DFT results

r²SCAN run on Mg1 Rh1 Sn2 Sr1 (space group No. 129) finished: ratio of absorption cross-section to particle volume for a small sphere suspended in water at wavelengths of 400 to 700 nm = 23 μm²/μm³, ratio of absorption cross-section to particle volume for a small sphere suspended in water at wavelengths of 700 to 1350 nm = 8.3 μm²/μm³
r²SCAN run on Pd1 Rh1 Sn2 Sr1 (space group No. 129) finished: ratio of absorption cross-section to particle volume for a small sphere suspended in water at wavelengths of 400 to 700 nm = 33 μm²/μm³, ratio of absorption cross-section to particle volume for a small sphere suspended in water at wavelengths of 700 to 1350 nm = 5.2 μm²/μm³